CsPtUO6 in Imma
functional: r2SCAN
DOS(E<sub>F</sub>): 0.37 per eV per atom

TlRhPaS<sub>3</sub> in Cmcm
functional: r2SCAN
DOS(E<sub>F</sub>): 0.16 per eV per atom

Sn4Sb2P in R-3m
functional: r²SCAN+rVV10
DOS(E<sub>F</sub>): 0.30 per eV per atom

SrZrPd<sub>2</sub> in P4/mmm
functional: r2SCAN
DOS(E<sub>F</sub>): 0.59 per eV per atom

V<sub>5</sub>Mo<sub>4</sub>Fe in P4/mmm
functional: r2SCAN
DOS(E<sub>F</sub>): 0.55 per eV per atom

Ag<sub>2</sub>Au<sub>2</sub>Ge in C2/m
functional: r2SCAN
DOS(E<sub>F</sub>): 0.26 per eV per atom

Mg<sub>2</sub>Pd<sub>9</sub>Te in P4/mmm
functional: r2SCAN
DOS(E<sub>F</sub>): 0.84 per eV per atom

Pd<sub>4</sub>CuZn<sub>5</sub> in P4/mmm
functional: r2SCAN
DOS(E<sub>F</sub>): 0.23 per eV per atom